Substitutional vanadium on the Al site (4-fold site) in rhombohedral aluminum carbide (No. 166) (substitution level 1/36) was studied in PBEsol, where its substitution energy E_sub equals 1.54 eV. Substitutional In on the Au site (InAu) (6-fold site) in nickel gold telluride (Ni₃Au₃Te₈) (No. 166) (substitution level 1/6) was studied in PET-MAD-S 1.6 (machine-learned potential), where its substitution energy E_sub equals -0.64 eV. Within HSE06, substitutional Al on the Ga site (AlGa) (12-fold site) in Zr-Ir-Ga compound Zr₃IrGa₅ (No. 157) (substitution level 1/15) is found to have a substitution energy E_sub of -0.30 eV. Within LDA, substitutional W on the Cu site (WCu) in CuAlTe₂ (copper aluminum ditelluride) (No. 122) (substitution level 1/8) (remark: doubtful: it includes the strain energy of another functional's geometry) is found to have a substitution energy E_sub of 5.00 eV. Substitutional Sn on the Ti site (SnTi) (site 2 of 2) in D024 Pt₃Ti (No. 194) (substitution level 1/8) was studied in r²SCAN+SOC (remark: doubtful: it includes the strain energy of another functional's geometry), where its substitution energy E_sub equals 2.32 eV. Br substituting for Te (site 2 of 2) in La4AsTe3 (Cmmm) (1 in 12) was studied in LDA (remark: doubtful: it includes the strain energy of another functional's geometry), where its substitution energy E_sub equals -0.02 eV. Substitutional Lu on the Sc site (LuSc) (next to 2 Cu and 10 Si) in scandium copper silicide (Sc₂CuSi₃) (No. 69) (substitution level 1/12) was studied in PBEsol, where its substitution energy E_sub equals -0.07 eV. Within r²SCAN, substitutional B on the C site (BC) (site 1 of 2) in shortite Ca₂Na₂C₃O₉ (substitution level 1/6) is found to have a substitution energy E_sub of -0.39 eV. Fe substituting for Si in orthorhombic ZnSiN2 (Pna21) (1 in 8) was studied in SevenNet-0 (machine-learned potential), where its substitution energy E_sub equals 4.74 eV. Within SevenNet-0 (machine-learned potential), As substituting for O (4-fold site) in CaTiO3 (Imma) (1 in 24) is found to have a substitution energy E_sub of 7.64 eV. Substitutional Ga on the In site (GaIn) in AgInSe₂ (silver indium selenide) (No. 166) (substitution level 1/7) was studied in PBEsol, where its substitution energy E_sub equals 0.23 eV. Within PBEsol, substitutional Pb on the As site (PbAs) in Ir₄La₂AsP₃ (No. 115) (substitution level 1/4) is found to have a substitution energy E_sub of 3.03 eV. Within vdW-DF-C09, substitutional As on the Se site (AsSe) (site 4 of 4) in W₃TaS₄Se₄ (No. 8) (substitution level 1/8) (remark: doubtful: it includes the strain energy of another functional's geometry) is found to have a substitution energy E_sub of 1.72 eV. Within MACE-MPA-0 (machine-learned potential), substitutional In on the Cd site (InCd) (next to 4 Te) in ZnCd₄SeTe₄ (No. 119) (substitution level 1/20) is found to have a substitution energy E_sub of 0.60 eV. Substitutional Cl on the Se site (ClSe) (site 1 of 3) in PdGeSe₃ (No. 12) (substitution level 1/18) was studied in PBEsol (remark: doubtful: it includes the strain energy of another functional's geometry), where its substitution energy E_sub equals 0.05 eV. Within PET-OMat-S (machine-learned potential), Ta substituting for Ba in Ba2LaRuO6 (R-3) (1 in 6) is found to have a substitution energy E_sub of 0.42 eV. Within HSE06, substitutional Zr on the Ta site (Zr_Ta) in titanium tantalum vanadium germanide (TiTaV₂Ge₂) (No. 99) (substitution level 1/4) is found to have a substitution energy E_sub of -0.67 eV. Substitutional Te on the Sb site (TeSb) (site 3 of 3) in AlGa₆AsSb₆ (No. 44) (substitution level 1/12) was studied in PBEsol (remark: doubtful), where its substitution energy E_sub equals 0.23 eV. Pt substituting for Zn in zinc-blende ZnS (F-43m) (1 in 16) was studied in r²SCAN, where its substitution energy E_sub equals 3.43 eV. Within SevenNet-0+D3(BJ) (machine-learned potential), S substituting for Br in rock-salt RbBr (Fm-3m) (1 in 16) is found to have a substitution energy E_sub of 2.61 eV. Substitutional Te on the Se site (TeSe) (5-fold site) in palladium selenide (Pd₃Se₄) (No. 2) (substitution level 1/20) was studied in HSE06 (remark: doubtful: it includes the strain energy of another functional's geometry), where its substitution energy E_sub equals -0.10 eV. Substitutional Al on the Sn site (AlSn) in SnMo₃S₆Se₂ (No. 156) (substitution level 1/4) was studied in BEEF-vdW (remark: doubtful: it includes the strain energy of another functional's geometry), where its substitution energy E_sub equals -2.08 eV. Within r²SCAN+rVV10, substitutional K on the La site (KLa) (3-fold site) in La-Pt-Sn compound La₅Pt₂Sn (No. 69) (substitution level 1/20) is found to have a substitution energy E_sub of 1.48 eV. Within PBEsol, N substituting for P (site 3 of 5) in In6Al2P5As3 (P1) (1 in 10) is found to have a substitution energy E_sub of 1.05 eV. Substitutional Li on the Mn site (LiMn) (next to 4 Co and 4 Mn) in Mn-Co-Al compound Mn₂CoAl (No. 216) (substitution level 1/16) was studied in r²SCAN (remark: doubtful), where its substitution energy E_sub equals 0.45 eV. Substitutional Br on the S site (BrS) (5-fold site) in barium lanthanum silver sulfide (BaLaAgS₃) (No. 63) (substitution level 1/18) was studied in HSE06 (remark: doubtful: it includes the strain energy of another functional's geometry), where its substitution energy E_sub equals 0.93 eV. Within PBEsol, substitutional Sb on the Se site (SbSe) (next to 1 Cd and 3 Hg) in HgCd₂SSe₂ (No. 156) (substitution level 1/8) is found to have a substitution energy E_sub of 1.36 eV. Substitutional Fe on the vanadium site (Fe_V) in α-zinc orthovanadate (substitution level 1/4) was studied in optB86b-vdW (remark: doubtful: it includes the strain energy of another functional's geometry), where its substitution energy E_sub equals 5.90 eV. Within HSE06, substitutional Se on the O site (SeO) (next to 1 Ge and 1 Si) in GeSiN₂O (No. 7) (substitution level 1/8) (remark: doubtful: two programs disagree under PBEsol) is found to have a substitution energy E_sub of 5.10 eV. Substitutional Hf on the vanadium site (Hf_V) in nickel vanadium selenide (NiV₂Se₆) (No. 12) (substitution level 1/6) was studied in r²SCAN+rVV10+SOC (remark: doubtful: it includes the strain energy of another functional's geometry), where its substitution energy E_sub equals -1.40 eV. Within r²SCAN, Ca substituting for K in Rb2KNbO4 (I-42m) (1 in 4) is found to have a substitution energy E_sub of 0.12 eV. Substitutional Ga on the Zn site (GaZn) in Mg-Sc-Au-Zn compound Mg₃Sc₂Au₂Zn (No. 115) (substitution level 1/4) was studied in rVV10, where its substitution energy E_sub equals -0.27 eV.